zinc blende Ge0.5Si0.5 [No. 216], Pb-on-Ge substitution, ordered model, neutral | HSE06 | Pb–Si interatomic distance (4 closest Si neighbours): 2.57 Å | k_stretch(Pb–Si) for the 4 nearest Si atoms: 7.8 eV/Å²